Computed values

α-Al2O3 (space group R-3c), C on Al's site next to N on O's site, charge -1, spin 1/2, about C1 symmetry
functional: r2SCAN on HSE06 geometries
remark: this charge is never the stable one
total net spin on aluminum atoms: 0.08 electrons
total net spin on carbon atoms: 0.65 electrons
total net spin on nitrogen atoms: 0.09 electrons
total net spin on oxygen atoms: 0.18 electrons

wurtzite AlN, substitutional As on the N site (AsN), S = 1/2 center, net charge +1, symmetry ~C3v
functional: PBEsol on HSE06 geometries
total net spin on aluminum atoms: 0.15 electrons
total net spin on arsenic atoms: 0.43 electrons
total net spin on nitrogen atoms: 0.42 electrons